First-principles data

Q: What does rev-vdW-DF2//r2SCAN+rVV10 give for the reaction O-GaEt2* + O3 → O-GaEt(CH2CH2-OOOH)* (oxidant's insertion; following O-H* + GaEt3 → O-GaEt2* + C2H6; the grafted Ga is bonded to one O and one OH of the surface) on α-cristobalite SiO2(101) with 4.9 single silanols per nm² (1.63 nm² cell) (remark: not checked against measurements)?
A: The energy of reaction, from isolated reactants to product is -1.94 eV and the energy change from the separated reactants to the product, at the best site located is -2.23 eV.

Task: estimate the HISS result for the Ti-Mg pair (Ti_Hf–Mg_Hf) in monoclinic HfO2 (total magnetic moment 0 μB for q = 0 and 1 μB for q = -1, metastable configuration at q = 0) (remark: may be a broken-symmetry spin state; one charge is never the lowest (negative U); such values missed their lab check).
Answer: effective vibrational quantum ħΩ at charge 0 along the generalized coordinate Q between charge states 0 and -1 26 meV, relaxation energy in charge state -1, from the equilibrium geometry of charge state 0 1.39 eV, Huang–Rhys factor in charge state -1, starting from the geometry of charge state 0 43 and effective vibrational quantum ħΩ at charge -1 along the generalized coordinate Q between charge states 0 and -1 28 meV

Q: What does r2SCAN+rVV10 give for N-adsorbed Rh(100) (θ = 7.0 N/nm², initially adsorbate-free surface) (1.15 nm² slab cell) (remark: from a provisional projection; its electronic state is in doubt; r2SCAN+rVV10's magnetism here may be an artefact)?
A: The mean N-Rh ICOHP for added N bonded to 4 Rh is -3.71 eV and the ICOBI_avg (N–Rh) for added N with 4 N–Rh bonds is 0.54.

Q: What does rev-vdW-DF2 give for the band of the symmetric Si-Cl stretch of Cl bonded to Si (mixed with the Si-Si stretch of Si bonded to three Cl and Si; the highest in wavenumber of 3 such; one mode per cell) at the reacting site before the step O-Si(SiCl3)Cl2* + H2O → O-Si(SiCl3)Cl(OH)* + HCl (earlier: Si2Cl6 binds at O-H and loses Cl as HCl; SiCl3 = trichlorosilyl) on amorphous InGaZnO4 with 6.9 OH per nm² (1.2 nm² cell) (remark: one small patch, and a learned potential made the glass)?
A: The avg. bond length (stretching bonds) is 2.067 Å.

Task: estimate the DD-r2SCAN result for Pt at the Al position in w-AlN (M_tot = 1 μ_B at q = -2, M_tot = 0 μ_B at q = -3) (remark: such values missed their lab check).
Answer: vertical transition energy for radiative electron capture, initial charge state -2 0.79 eV, vertical optical ionization energy, electron to the conduction band, initial charge state -3 2.84 eV, E_em^vert (h⁺ capture, initial q = -3) 3.80 eV and vertical photoionisation energy for hole release from charge state -2 5.86 eV

Task: estimate the r2SCAN+rVV10 result for the band of the rock of CH3 bonded to C (mixed with the rock of CH3 bonded to N; rock of CH2 bonded to C and N; the higher in wavenumber of 2 such; one mode per cell) at the reacting site after the step Hf(NEtMe)4 → Hf(NEtMe)3* + NEtMe* on adsorbate-free Si(100) with tilted dimers in a p(2×2) arrangement (1.2 nm² per periodic cell) (remark: the product may have lower forms).
Answer: relative contribution of the named vibration to the band 24 %

Task: estimate the harmonic transition-state theory on r2SCAN+rVV10//rev-vdW-DF2 result for the reaction NH* + O* → OH* + N* on Al-terminated D023-ZrAl3(110) (remark: the same calculation in rev-vdW-DF2 missed its lab check on barriers).
Answer: lg(k_f/s⁻¹) at 200 °C, site-normalised, unit coverages -1.7, lg(k_f/s⁻¹) at 300 °C, site-normalised, unit coverages 0.8, lg(k_f/s⁻¹) at 400 °C, site-normalised, unit coverages 2.6 and lg(k_rev/s⁻¹) at 300 °C, site-normalised, unit coverages 6.2

Q: What does PBE0-D3(BJ)/SMD//B3LYP-D4 give for the oxidation of the Si-Ge bond in the SiGe cluster model Si(OH)F2-GeH3 by aqueous peracetic acid (1 M etchant, +3 explicit H2O, multi-step oxidation) (remark: this method missed its lab check; ωB97M-V's barriers for Ge and SiGe are far above those from measured etch rates)?
A: The Gibbs free energy of activation ΔG‡ at 25 °C for the greatest climb from the reactants or any previously reached minimum is 48.4 kJ mol⁻¹ and the log10(k_Eyring/s⁻¹) per bond at 25 °C with 1 mol/L etchant is 4.3.

Q: What does one-shot HSE06 on r2SCAN+rVV10 orbitals and geometries give for a vacuum-separated ZrO2 (111) slab containing 5 cation planes and constructed from the non-centrosymmetric orthorhombic structure (space group Pca2_1) (polar along c, each face carrying 1 HCl per 46 Å² surface cell) (remark: not checked against measurements; includes the effect of the field from its faces' net charge; it may have no barrier to the lower form; only metastable)?
A: The slab energy in excess of the bulk crystal and free HCl at 0 K, divided by the total area of both surfaces is 0.641 J/m2 and the ΔE per adsorbed HCl with respect to the clean film (negative when adsorption is favored) is -1.728 eV.

Task: estimate the harmonic transition-state theory on rev-vdW-DF2 result for the reaction Ir(C2H4)2(Cp)* → Ir(cyclo[CCHCHCHCH])(C2H4)2* + H* on Ir(111) precovered with 1.9 (Cp) per nm² (slab cell with a surface area of 1.61 nm²) (remark: this method missed its lab check on clean surfaces' barriers; the layer has a lower arrangement that the search missed; the barrier may be too high, as the path starts above the reactants' lowest state; any barrier to entering the layer is left out; may be too fast, as any rise to the separated fragments isn't counted).
Answer: decadic logarithm of the reactive sticking coefficient at 300 °C in the absence of blocking by the layer -0.1

Q: What does r2SCAN ΔSCF give for an O atom (of a hydroxyl; neighbours Ga at 2.02 Å (which has 5 O), In at 2.17 Å (6 O), In at 2.21 Å (6 O); H at 0.994 Å; 0.99 Å from the defect) at interstitial H (charge +1; as a hydroxyl; nearest metals Ga at 2.4 Å, Ga at 2.6 Å, Ga at 2.6 Å, In at 2.6 Å and In at 2.9 Å) in a-In–Ga–Zn–O with cation ratio In:Ga:Zn = 3:2:1 (remark: a learned potential made the glass; without the cell's charged background, about 0.2 eV higher per unit of positive charge)?
A: The oxygen 1s core-level binding energy minus its mean value in the film without defects is 1.85 eV.

Q: What does r2SCAN molecular dynamics give for one impact of a neutral 25 eV Ar atom on β-Si3N4(0001) carrying 6.0 Si–H/nm² and 6.0 NH/nm² (along the normal, straight-in line passing 0.10 Å from H (z = +0.6 Å) and 0.53 Å from N (z = −0.2 Å), z from the top, slab at 0 K) (remark: one trajectory, not a mean)?
A: The largest depth attained by Ar along the inward normal from the uppermost host atom (negative above it) is -0.02 Å, the minimum projectile–H separation during the impact is 1.43 Å, the minimum projectile–N separation during the impact is 1.83 Å, the minimum projectile–Si separation during the impact is 2.45 Å, the max. recoil KE of any Si slab atom is 1.65 eV and the max. recoil KE of any N slab atom is 5.08 eV.

Q: What does HSE06 at r2SCAN's lattice give for the Zn-C pair (Zn_Al–C_Al) in sapphire (Al2O3) (charge +1, C1 symmetry, local vibrational mode: the 2nd highest of 3) (remark: its lab check passed, but had no case like this)?
A: The harmonic frequency ω is 1420 cm^-1.